Crystal; Symmetry; Theory; Shear modulus [GPa]; Elastic modulus (E) [GPa]
orthorhombic KSi₃As₃; Cmc2₁, no. 36; r²SCAN+rVV10; 20; 50
tetragonal CsAl(CN₂)₂; P4₁22, no. 91; DFT-r2SCAN; 8; 21
orthorhombic Nb₂MnCo₂NiSb₃; Imm2, no. 44; DFT-r2SCAN; 74; 190
rhombohedral KSbTe₂; R-3m, no. 166; r²SCAN+rVV10; 18; 46
triclinic YTiO₃; P-1, no. 2; r²SCAN+U; 64; 169
Ba3NTe; Pm-3m; r²SCAN+rVV10; 24; 60
orthorhombic ScIrSi; Pnma, no. 62; DFT-r2SCAN; 98; 249
orthorhombic ordered CdAs₀.₅P₀.₅; P2₁2₁2₁, no. 19; DFT-r2SCAN; 29; 76
orthorhombic NbPo₃; Cmcm, no. 63; r²SCAN+rVV10; 22; 56
CuMg2AlSe4; I-42m; DFT-r2SCAN; 22; 59
tetragonal PtPaSe; P4/nmm, no. 129; DFT (LDA); 47; 126
orthorhombic PtBeSi; Pnma, no. 62; DFT-r2SCAN; 46; 126
tetragonal MnFeSi₄; P4/mmm, no. 123; DFT-r2SCAN; 115; 288
orthorhombic tantalum oxide trifluoride; Immm, no. 71; r²SCAN+rVV10; 66; 157
orthorhombic LiScTi₂O₆; Pmc2₁, no. 26; DFT-r2SCAN; 91; 233
tetragonal Cu₃ZnTe₄; I-42m, no. 121; r²SCAN+rVV10; 9; 27